First-principles data

formula, space group, case, method, remark, result
BaFe3(PO4)3(010), Imma, "top layer a half-occupied layer of O, then a half-occupied layer of BaPO2, a half-occupied layer of O and FeO2", r2SCAN+U, -, E_surf 0.63 J m⁻²
4M-YSeF, -, "Br_Se, Wyckoff 2e, x = 0.16, y = 0.25, z = 0.99", r2SCAN with HSE06 band edges, further charges may be stable, no. of unpaired e⁻ (charge +1) 0.00; no. of unpaired e⁻ (charge 0) 1
sinoite (Si2ON2), -, Zn_Si, r2SCAN with HSE06 band edges, -, zero-phonon line for electron capture in charge state -1 4.03 eV; relaxation energy for electron capture in charge state -1 0.87 eV; mean energy of the phonons coupled to electron capture by a center of charge -1 99 meV; lower-bound estimate of the Huang–Rhys parameter S for electron trapping in charge state -1 8.8; classical barrier for nonradiative electron capture in the -1 charge state 2.86 eV; PL peak position for radiative electron capture by the -1 charge state 3.16 eV
RbNbO3, P4mm, Mo_Nb, r2SCAN with HSE06 band edges, further charges may be stable, no. of unpaired e⁻ (charge +1) 0.00; no. of unpaired e⁻ (charge 0) 1
ScAl3N4, Cm, Mg on Sc's site, r2SCAN with HSE06 band edges, -, "spectral width of the emission at room temperature (e⁻ capture, initial q = 0) 0.50 eV"
Tm2(C2O4)3·6H2O(-121), P-1, "top layer TmC2O6H5, then CO3H", r2SCAN+rVV10, -, work function Φ 3.71 eV
PbSnTe2, R3m, vanadium-for-Sn substitution, r2SCAN+rVV10 with HSE06 band edges, -, no. of unpaired e⁻ (charge 0) 3
Ag2ZnIn2S5, Cm, "Yb_Ag, at (0, 0, 0), Wyckoff 2a", r2SCAN with HSE06 band edges, further charges may be stable, E(2+/+) - E_VBM 0.31 eV; E_CBM - E(2+/+) 0.93 eV
PtO2N2, R-3m, "F_O, chemical potentials set by the host's decomposition products", r2SCAN+rVV10 with HSE06 band edges, -, formation energy with the Fermi level at midgap 1.08 eV
Sr2PtIn2, C2/m, "(100) surface, ending in In over Sr and In", r2SCAN, -, E_surf 0.74 J m⁻²
ordered GeTe0.875Se0.125(11-20), R3m, "top layer Ge4Te3Se, then Ge, from the bulk band edges", HSE06, -, electron affinity 4.12 eV
tetragonal GeO2, -, N_O–H_i, HSE06, -, binding energy Eb (positive means attraction) for N_O^{0} + H_i^{+} → (N_O-H_i)^{+} 0.08 eV; binding energy Eb (positive means attraction) for N_O^{-} + H_i^{+} → (N_O-H_i)^{0} 1.93 eV